Computed values

InGaZnO4 [P2/m], N on O's site next to Si on Ga's site, Ga and Zn ordered in rows, charge 0, on the O site with 2 Ga at 1.90 Å and 2 Zn at 1.99 to 2.34 Å, atom: N with 1 Si at 1.70 Å, 1 Ga at 1.93 Å and 2 Zn at 1.98 to 2.18 Å, part of the defect
functional: HSE06 ΔSCF on r2SCAN geometries
remark: such values missed their lab check
N 1s BE shift referenced to the nitrogen-on-oxygen defect with charge -1: 0.81 eV

diamond cubic Si [Fd-3m], S on Si's site next to Se on Si's site, charge +2, atom: Se with 3 Si at 2.40 to 2.41 Å, part of the defect
functional: r2SCAN ΔSCF
remark: such values missed their lab check, which had only other elements; one k-point can split like atoms by about 0.3 eV
Se 3d initial-state CLS vs. Se_Si (q = 0): 0.22 eV

amorphous SiO2 with a free OH coverage of 1.4 per nm², ligand transfer O* + NbF5 → O-NbF4* + F*, which hands F to a top Si atom (originally bonded to 4 O), surface area of 1.45 nm² per cell
functional: r2SCAN+rVV10
remark: one patch of a glass that a learned potential made; the site is in a strained three-membered ring; the surface is metastable, as it has a lower form
product-state length of the new F-Si bond: 1.56 Å
product-state length of the new Nb-O bond: 1.92 Å

a-HfO2 (6.7 OH/nm²), full inhibitor layer of phenylphosphonic acid (bound by PhPO3H2 + OH* → PC6H5O3* + H* + H2O), grafting density 3.3 molecules/nm², 1.19 nm² simulation cell
functional: ωB97M-V//r2SCAN+rVV10
remark: r2SCAN+rVV10 missed its lab check on layers' densities and losses; one patch of a glass that a learned potential made; the first product reacted further
mean reaction energy, ΔE_rxn, per molecule: -1.87 eV
adsorption reaction energy of the weakest-bound molecule in the layer (negative = exothermic): -1.18 eV

thermal ALD of Ru on Ru(0001) from Ru(C6H6)(chd), then O2, then CH3OH, doses: 10 Pa for 2 s then 100 Pa for 10 s then 100 Pa for 10 s, with 5 s purges, chd: 1,3-cyclohexadiene
functional: a mean-field microkinetic model on r2SCAN+rVV10//rev-vdW-DF2 (worse than guessing on published processes)
remark: this model missed its lab check; the model has no sink for the precursor's carbon, so any that stays limits growth; near this end, growth that counts as self-limited may still rise with the dose
T_min of the ALD window (scan range 50–400 °C): 300 °C

c-BN, Zn replacing B, q = +1, S = 2/2, without phonon–carrier scattering, n<sub>def</sub> = 1×10²⁰ cm⁻³
functional: PBEsol (partly with r2SCAN force constants) + T-matrix and Boltzmann transport
remark: the same calculation in r2SCAN missed its lab check on dopants that give free carriers; the defect's scattering is probably a little low; leaves out scattering by the defect's spin or reorientation; rough, as its spin state depends on the k-points
mean phonon relaxation rate due to defect scattering at 3 THz: 1.2 ns⁻¹
mean phonon relaxation rate due to defect scattering at 4 THz: 6.0 ns⁻¹
mean phonon relaxation rate due to defect scattering at 6 THz: 430 ns⁻¹
mean phonon relaxation rate due to defect scattering at 8 THz: 180 ns⁻¹
mean phonon relaxation rate due to defect scattering at 12 THz: 130 ns⁻¹
mean phonon relaxation rate due to defect scattering at 16 THz: 110 ns⁻¹

SiHN(CH3)2 adsorbed on Mo(321)
functional: RPBE//rev-vdW-DF2
remark: the same calculation in rev-vdW-DF2 missed its lab check
formation energy w.r.t. CH4(g) + NH3(g) + SiH4(g) + H2(g): 0.39 eV

gaseous SbH2(OMe), name: dihydrido(methoxo)antimony
functional: ωB97M-V//ωB97X-D3(BJ)
Sb 5p contribution to the orbital occupied by the extra electron at the optimized anion geometry: 70 %
O 2p contribution to the orbital occupied by the extra electron at the optimized anion geometry: 10 %
H 1s contribution to the orbital occupied by the extra electron at the optimized anion geometry: 4 %
O 2s contribution to the orbital occupied by the extra electron at the optimized anion geometry: 4 %
excess-electron orbital weight outside the occupied free-atom shells (relaxed anion): 10 %
RMS radius of the excess-electron orbital in the relaxed anion: 2.3 Å